First-principles data

With PET-MAD (a learned potential, repeats: 2x2x1), we obtain for interfacial sulfur migration via the Si⁰-Si²⁺-O route in Si(001)/SiO2 (structural model A, entry 55, d_Si-Si = 2.37 Å, θ_Si-O-Si = 148°) a reaction energy of the hop of 2.55 eV and a migration barrier Em of 3.42 eV.

Calculations on C hop at Si(111)/SiO2 (interface model A, path C–C–C in place of Si³⁺–O–Si⁴⁺, across site 39, θ(Si–O–Si) = 158°) with PET-MAD (a learned potential) yield a reaction energy of the hop of 0.000 eV and a migration barrier Em of 2.59 eV.

With r2SCAN (VASP, on a learned potential's structure, mesh: 2), we obtain for the carbon atom moving along the Si⁰–Si²⁺–NH pathway (O replaced by NH) in model A of the interface between (001) silicon and SiO2 (entry 47, with Si–Si distance 2.36 Å and Si–O–Si angle 147°) a reaction energy of the hop of 1.31 eV and a migration barrier Em of 2.61 eV.

Calculations on O migration along the Si²⁺–O–Si⁴⁺ path at the Si(001)/SiO2 interface under +6.0% strain (model B, across 32, Si–O–Si angle of 168°) with PET-MAD (a learned potential) yield a reaction energy of the hop of 0.000 eV and a migration barrier Em of 1.90 eV.

With PET-MAD (a learned potential), we obtain for N hopping along Si⁰-Si²⁺-O at a Si(001)/SiO2 interface, model B (entry 35: Si-Si 2.42 Å, Si-O-Si 145°) at +2.0% strain a reaction energy of the hop of 4.02 eV and a migration barrier Em of 4.58 eV.

Calculations on interfacial boron migration via the Si⁰-Si²⁺-O route in Si(001)/SiO2 (structural model A, entry 34, d_Si-Si = 2.38 Å, θ_Si-O-Si = 142°) with PET-MAD (a learned potential) yield a reaction energy of the hop of -0.549 eV and a migration barrier Em of 0.212 eV.

With HSE06 (VASP, on a learned potential's structure), we obtain for the Si jump along the Si(IV)–O–Si(IV) linkage in the amorphous SiO2 network (model G, crossing no. 42, Si–O–Si angle of 152°) a reaction energy of the hop of 0.322 eV and a migration barrier Em of 3.40 eV.